{"compound": "CrC", "space_group": "Cmcm", "system": "using the CrB cell parameters", "method": "DFT-r2SCAN", "remark": "without LO-TO splitting", "top zone-centre optical mode [cm^-1]": 573}
{"compound": "Ta2Nb2MoP5", "space_group": "P-6m2", "method": "DFT-r2SCAN", "ρ(300 K) [micro-ohm cm]": 31.9}